crystal & symmetry & case & theory & remark & result \\
\hline
calcite-type indium orthoborate & - & oxygen interstitial (O_i) & r²SCAN with HSE06 band edges & - & transition level above valence band (-1/-2) 2.90 eV; transition level below conduction band (-1/-2) 1.80 eV \\
ilmenite-type SnTiO3 & R-3 & indium incorporated on the tin sublattice (In_Sn) & r²SCAN+rVV10 with HSE06 band edges & further charges may be stable & transition level above valence band (0/-1) 0.24 eV; transition level below conduction band (0/-1) 1.65 eV \\
ScSr3P3 & P2_1/c & phosphorus monovacancy (V_P), 4e Wyckoff site, (x, y, z) = (0.38, 0.08, 0.66) & hybrid DFT (HSE06) & - & transition level above valence band (+3/+2) 0.17 eV; transition level below conduction band (+3/+2) 2.18 eV; transition level above valence band (+2/+1) 1.10 eV; transition level below conduction band (+2/+1) 1.25 eV; transition level above valence band (+1/0) 2.12 eV; transition level below conduction band (+1/0) 0.23 eV \\
Cu2HgSnSeS3 & Cm & Sn vacancy & r²SCAN with HSE06 band edges & further charges may be stable & transition level above valence band (+1/-2) 0.60 eV; transition level below conduction band (+1/-2) 0.01 eV \\